First-principles data

Calculations on Na2CuMnS4 (C2) with DFT (r2SCAN) yield a ΔEf of -0.79 eV/atom. Calculations on SrCe(AsO4)2 (I-4) with DFT (r2SCAN) yield a ΔEf of -2.38 eV/atom. Calculations on Zr4NiPt (I422) with DFT (r2SCAN) yield a ΔEf of -0.57 eV/atom. With r²SCAN+U+rVV10, we obtain for BiMn2I8 (C2/m) a ΔEf of -0.53 eV/atom. Calculations on La2ScNi3Ge4 (P-4m2) with DFT (r2SCAN) yield a ΔEf of -0.74 eV/atom. With DFT (r2SCAN), we obtain for NaFeVTe3 (P2_1/m) a ΔEf of -0.55 eV/atom. With r²SCAN+rVV10, we obtain for ordered Cs1.5K0.5TlBr3 (C2/m) a ΔEf of -1.64 eV/atom. Calculations on Ca3Si9B36C (R3m) with DFT (r2SCAN) yield a ΔEf of -0.27 eV/atom. Calculations on LiTl2CoF6 (Immm) with r²SCAN+U yield a ΔEf of -2.31 eV/atom. With DFT (r2SCAN), we obtain for Ba2PdPt3Al4 (P-4m2) a ΔEf of -0.91 eV/atom. With r²SCAN+rVV10, we obtain for Rb4AuOBr (I4mm) a ΔEf of -1.10 eV/atom. With r²SCAN+U+rVV10, we obtain for ZnMnCl6 (P-31m) a ΔEf of -1.06 eV/atom.